Calculated properties

Q: What does r2SCAN give for oxygen-vacancy–sulfur complex near the interface of an amorphous ZrO₂ film on amorphous Al₂O₃ (0.1 Å into the a-Al₂O₃ from interface 1) (remark: one site in one model; a metastable level in HSE06; includes a wider rearrangement of the stack; an unsure charge correction; the same calculation in HSE06 missed its lab check)?
A: The thermodynamic charge-state transition energy (+4/+3) measured from the valence band top of amorphous ZrO₂ is 1.70 eV and the thermodynamic charge-state transition energy (+3/+2) measured from the valence band top of amorphous ZrO₂ is 0.28 eV.